Calculated properties

[DFT-r2SCAN] (10-10)-oriented silver aluminum selenide surface [R-3m], 5.4 Å slab: work function = 5.1 eV
[DFT (LDA)] (11-20)-oriented YCuSi surface [P6₃/mmc], 8.2 Å slab: work function = 4.0 eV
[SOGGA] (10-10)-oriented AlTiSiN surface [P6₃mc], 12.3 Å slab (remark: doubtful: a label or description may not fit the structure that was computed): work function = 3.7 eV
[DFT-HSE06] (100)-oriented Ti₂TaNi₂Al₅ surface [P4/mbm], 8.6 Å slab: work function = 4.0 eV
[DFT-PBEsol] (100)-oriented SrRuSi₃ surface [I4mm], 8.4 Å slab: work function = 3.7 eV
[DFT (LDA)] (101)-oriented Ti₃Fe₂Ga surface [P4/mmm], 8.3 Å slab: work function = 4.1 eV
[DFT-r2SCAN] (001)-oriented SrAgBi surface [Pnma], 12.7 Å slab (remark: doubtful): work function = 2.4 eV
[DFT-r2SCAN] (001)-oriented scandium monogermanide surface [Pnma], 5.4 Å slab: work function = 3.6 eV
[vdW-DF3-opt1] (001)-oriented Sn₃AsTe₂ surface [C2/m], 19.7 Å slab: work function = 4.8 eV
[N12] Nb2C, (010) film, about 8 Å thick, with Zr for the outermost Nb: work function = 2.7 eV
[r2SCAN+D3(BJ)] Sc4GaC2Bi [P-6m2], (11-20) surface, 6.7 Å film: work function = 3.0 eV
[optB88-vdW] Ta5Ni8 [R-3m], (10-11) surface, 4.1 Å film: work function = 4.3 eV
[r2SCAN+D3(BJ)] TaNbAgS₄ [P3m1], 2D sheet, 1 monolayer (remark: doubtful): work function = 5.9 eV
[DFT-HSE06] (100)-oriented Pd₆CuAl₂ surface [Fmmm], 8.0 Å slab: work function = 4.6 eV
[DFT-r2SCAN] Ba₂In₃Bi₂, film with its surfaces parallel to the (100) planes, roughly 12 angstroms thick, using the ordered phase's crystallographic axes, outermost bismuth atoms replaced by arsenic: work function = 3.2 eV
[DFT-HSE06] BaIrGa2 [R-3m], (11-20) surface, 12.8 Å film: work function = 3.1 eV
[HISS] (001)-oriented MoRh₂ surface [Pnma], 16.4 Å slab: work function = 4.3 eV
[HISS+SOC] (100)-oriented CaPt₂Ga₂ surface [P4/nmm], 6.1 Å slab: work function = 3.9 eV
[DFT-PBEsol] (100)-oriented TiMo surface [Pmmn], 8.9 Å slab: work function = 4.5 eV
[BEEF-vdW] (11-20)-oriented TiCo₂P₂ surface [P-3m1], 5.4 Å slab: work function = 4.7 eV
[DFT-PBEsol] (11-20)-oriented RuIr surface [P-6m2], 5.4 Å slab: work function = 4.8 eV
[DFT-PBEsol] Sr₂Rh, film with its surfaces parallel to the (111) planes, ≈8 Å thick, Sr → Ca substitution at the outermost Sr sites: work function = 2.7 eV
[DFT-r2SCAN] (100)-oriented Ta₈W surface [I4/mmm], 19.6 Å slab: work function = 3.8 eV
[DFT-HSE06] AgAl [P4/mmm], (110) surface, 10.1 Å film: work function = 4.3 eV
[DFT-PBEsol] (11-20)-oriented Cu₂Al surface [P-3m1], 8.2 Å slab: work function = 4.7 eV
[r2SCAN-L] (100)-oriented Ba₃Pd₇In₂ surface [C2/m], 9.4 Å slab: work function = 3.2 eV
[DFT-r2SCAN] (11-20)-oriented Hf₃ZrC₂N₂ surface [R3m], 4.8 Å slab: work function = 3.3 eV
[DFT (LDA)] (10-11)-oriented ZrCr₆Ge₆ surface [P6/mmm], 11.5 Å slab: work function = 4.5 eV
[DFT-r2SCAN] Ga, (010) film, about 12 Å thick: work function = 4.5 eV
[rVV10] SnBiSe [P3m1], sheet, 2 layers (remark: doubtful): work function = 3.6 eV
[DFT-HSE06] (10-10)-oriented TiNi₂Si₆ surface [P-3m1], 12.8 Å slab: work function = 4.9 eV
[DFT (LDA)] PbGe₂Br₆, neutral vacancy on the Br sublattice (next to 3 Ge) in a sheet, supercell of 27 atoms: work function = 5.1 eV